crystal, system, theory, remark, stable charge with the Fermi level at the VBM of monoclinic ZrO2 [e], stable charge with the Fermi level at the CBM of monoclinic ZrO2 [e]
oxygen interstitial near the interface between monoclinic ZrO2(001) and amorphous SiO2, "3.6 Å into the monoclinic ZrO2 from interface 1, bonded to 1 O + 3 Zr at charge +2, bonded to 3 Zr at charge -2", DFT-HSE06, one site in one model; shallow levels aren't counted; includes a wider rearrangement of the stack; the defect moves or rebonds away from this site; its depth differs with its charge, 2, -2